DFT results

Ni₆PdCr (P4/mmm) by GGA-PBEsol → DOS near EF (about ±0.4 eV) 1.539 states/eV per atom, largest atomic spin magnetic moment 1.016 Bohr magnetons
MnRu2As (P4/mmm), spins 120° spiral by GGA-PBEsol → DOS near EF (about ±0.4 eV) 0.730 states/eV per atom, largest atomic spin magnetic moment 3.129 Bohr magnetons
CoTiSi (Pnma), -1% uniaxial deformation along [100] by GGA-PBEsol → DOS near EF (about ±0.4 eV) 0.770 states/eV per atom, strain energy 1.105 meV atom⁻¹, longitudinal stress in uniaxial tension (+) or compression (−) -2.447 GPa
V6AlSn (R-3) by r2SCAN+D3(BJ)-ATM → DOS near EF (about ±0.4 eV) 1.302 states/eV per atom
Al₄CuZnO₈ (F4̄3m), 8 GPa by MS1 → DOS near EF (about ±0.4 eV) 0.222 states/eV per atom, spin polarisation in the vicinity of the Fermi level -98.89 %, largest atomic spin magnetic moment 0.668 Bohr magnetons
CoBa₂PO₆ (Fm3̄m), magnetic moments reversed on every other (111) plane by LDA → DOS near EF (about ±0.4 eV) 0.451 states/eV per atom, largest atomic spin magnetic moment 2.669 Bohr magnetons
Pt₁₄MoV (Imm2) by r²SCAN → DOS near EF (about ±0.4 eV) 1.220 states/eV per atom
V₂CrS₄ (P1̄) by GGA-PBEsol → DOS near EF (about ±0.4 eV) 0.584 states/eV per atom, largest atomic spin magnetic moment 2.133 Bohr magnetons
TiCuAgF8 (P3m1), at 4 GPa by r²SCAN (remark: doubtful) → DOS near EF (about ±0.4 eV) 0.129 states/eV per atom, largest atomic spin magnetic moment 0.827 Bohr magnetons
Pt4Ni3PdAu4Ga4 (I4mm) by LDA → DOS near EF (about ±0.4 eV) 0.363 states/eV per atom
MgAgZn2Se4 (Ama2) by HSE06 → DOS near EF (about ±0.4 eV) 0.332 states/eV per atom
Mn₃B (I4̄2m) by HSE06 → DOS near EF (about ±0.4 eV) 0.766 states/eV per atom